Calculated properties

compound	space group	case	functional	result
Sn2SiGe3	I-4m2	-	PET-OMat-S (machine-learned potential)	C44 42.99 GPa; Hill-averaged Poisson ratio 0.230; Vickers hardness (empirical model) 5.065 GPa; longitudinal wave velocity of the polycrystalline aggregate 4.400 km s⁻¹; transverse acoustic velocity vT in polycrystalline form 2.605 km s⁻¹; Debye temperature ΘD from the average sound velocity 286.1 K
orthorhombic Al2GeLa2	#63	neutral germanium self-interstitial, 30-atom cell	r2SCAN+D3(BJ)	density of states within about 0.4 eV of the Fermi energy 0.547 states/eV per atom